Calculated properties

Calculations on an F atom (bonded to Si of the surface) of reacted XeF2 (split into Xe (with no bond to the surface), F (on Si) and CH3F (with CH3 from the slab, with no bond to the surface)) on (101) surface of α-cristobalite SiO2 bearing 2.4 trimethylsiloxy and 2.4 OH groups per square nanometer (0.61 nm⁻² coverage) with r²SCAN ΔSCF on r²SCAN+rVV10 geometries (remark: not checked against measurements; one of several forms of this termination; other products may be lower) yield a F 1s core-electron binding energy shift (ΔCEBE) relative to F bound to Xe in an isolated XeF2 molecule of -0.11 eV, an initial-state term of ΔEB(F 1s) relative to F attached to Xe in XeF2 gas of -0.37 eV and a screening contribution to the F 1s binding energy shift with respect to F bound to Xe in gaseous XeF2 of 0.26 eV.
With r²SCAN ΔSCF on r²SCAN+rVV10 geometries, we obtain for an F atom (bonded to C; one of 6 alike) of intact adsorbed hexafluoroacetylacetone (enol) on O-precovered Ru(0001) (0.25 ML, hcp sites, 2×2) (0.99 nm⁻² coverage) (remark: not checked against measurements) a core-level F 1s binding-energy shift (relative to F bonded to C in gaseous Hhfac, 1.34 Å from its heavy neighbour, after adding the adsorbate-free surface's work function) of -1.99 eV, an initial-state part of the F 1s shift (relative to F bonded to C in gaseous Hhfac, 1.34 Å from its heavy neighbour, after adding the adsorbate-free surface's work function) of -0.11 eV and a final-state (screening) part of the F 1s shift (relative to F bonded to C in gaseous Hhfac, 1.34 Å from its heavy neighbour, after adding the adsorbate-free surface's work function) of -1.88 eV.
Calculations on an F atom (bonded to Si; accepting an H bond from O; one of 2 alike) of intact adsorbed SiF4 on amorphous HfO2 with a surface OH density of 6.7 nm⁻² (0.84 nm⁻² coverage) with r²SCAN ΔSCF on r²SCAN+rVV10 geometries (remark: not checked against measurements; one small patch, and a learned potential made the glass) yield a F 1s core-electron binding energy shift (ΔCEBE) relative to F bound to Si in an isolated SiF4 molecule of -4.65 eV, an initial-state term of ΔEB(F 1s) relative to F attached to Si in SiF4 gas of -2.90 eV and a screening contribution to the F 1s binding energy shift with respect to F bound to Si in gaseous SiF4 of -1.75 eV.
With r²SCAN ΔSCF on r²SCAN+rVV10 geometries, we obtain for an F atom (bonded to Al of the surface) of reacted HF (split into F (on Al) and H (on O)) on clean α-Al2O3(0001) slab (0.73 nm⁻² coverage) (remark: not checked against measurements; other products may be lower) a F 1s core-electron binding energy shift (ΔCEBE) relative to F bound to H in an isolated HF molecule of -4.74 eV, an initial-state term of ΔEB(F 1s) relative to F attached to H in HF gas of -2.45 eV and a screening contribution to the F 1s binding energy shift with respect to F bound to H in gaseous HF of -2.29 eV.
Calculations on an F atom (bonded to Si of the surface; accepting an H bond from O) of reacted NF3 (split into N (on Si) and 3 × F (on Si)) on OH- and H-passivated Si(100)-2×1 (one of each per dimer, OH lining one side of the row and H the other) (0.85 nm⁻² coverage) with HSE06 ΔSCF on r²SCAN+rVV10 geometries (remark: not checked against measurements; other products may be lower) yield a F 1s core-electron binding energy shift (ΔCEBE) relative to F bound to N in an isolated NF3 molecule of -5.54 eV.